First-principles data

When Al3 Fe1 Ir4 [P4/mmm, tetragonal] is calculated with hybrid DFT (HSE06), the lowest optical phonon frequency at Γ (imaginary shown as negative) is 118.6 1/cm.

When Au1 In4 Ni3 Sr4 [Pm, monoclinic] is calculated with MACE-MPA-0 (machine-learned potential), the lowest optical phonon frequency at Γ (imaginary shown as negative) is 48.41 1/cm.

When Hg3 Pb3 S2 Se4 [P-3m1, trigonal] is calculated with DFT-PBEsol, the lowest optical phonon frequency at Γ (imaginary shown as negative) is -32.67 1/cm.

We ran DFT (LDA) on Co1 Mn1 Si2 Zr1 [I-4m2, tetragonal] (remark: doubtful) and found that its lowest optical phonon frequency at Γ (imaginary shown as negative) is 153.8 1/cm.

We ran rVV10 on B3 Ga5 N7 Sb1 [P3m1, trigonal] and found that its lowest optical phonon frequency at Γ (imaginary shown as negative) is 23.94 1/cm.

When Al2 Pt1 Sc6 [P-62m, hexagonal] is calculated with MACE-MPA-0 (machine-learned potential), the lowest optical phonon frequency at Γ (imaginary shown as negative) is 65.32 1/cm.

We ran MACE-MPA-0 (machine-learned potential) on Ca3 Cd1 S3 Se3 Zn2 [Cm, monoclinic] and found that its lowest optical phonon frequency at Γ (imaginary shown as negative) is 29.30 1/cm.

When Cs3RbS2 [P-4m2] is calculated with DFT-PBEsol, the lowest optical phonon frequency at Γ (imaginary shown as negative) is 37.97 1/cm, the mean high-frequency relative permittivity is 3.560, the directionally averaged long-wavelength refractive index is 1.887 and the optical anisotropy Δn (ne − no) is 0.000.

We ran hybrid DFT (HSE06) on Ni1 Ru3 [Imm2, orthorhombic] and found that its lowest optical phonon frequency at Γ (imaginary shown as negative) is 150.0 1/cm.

When ZrOsCoGa [F-43m] is calculated with optPBE-vdW, the lowest optical phonon frequency at Γ (imaginary shown as negative) is 168.2 1/cm.

When Ag1 Al1 Ga2 La1 [I-4m2, tetragonal] is calculated with PET-OMat-S (machine-learned potential), the lowest optical phonon frequency at Γ (imaginary shown as negative) is 58.37 1/cm.

When C28H12F4N4O2S2 [P-1] is calculated with PET-MAD-S 1.6+D3(BJ) (machine-learned potential), the lowest optical phonon frequency at Γ (imaginary shown as negative) is 46.28 1/cm.

We ran PET-OMat-S (machine-learned potential) on Al3 As2 Ga3 Sb4 [P3m1, trigonal] and found that its lowest optical phonon frequency at Γ (imaginary shown as negative) is 31.09 1/cm.

We ran PET-OMat-S (machine-learned potential) on In1 Mn2 Ta1 [P4/mmm, tetragonal] and found that its lowest optical phonon frequency at Γ (imaginary shown as negative) is 103.7 1/cm.

When K2InBiBr6 [R3] is calculated with MACE-MPA-0 (machine-learned potential), the lowest optical phonon frequency at Γ (imaginary shown as negative) is 35.33 1/cm.

We ran hybrid DFT (HSE06) on C2 Co1 U2 [I4/mmm, tetragonal] and found that its lowest optical phonon frequency at Γ (imaginary shown as negative) is 94.04 1/cm.